At the LDA level, platinum diarsenide in C2/c, #15 shows a mean distance from the Pt site to its 4 nearest neighbours of 2.412 Å.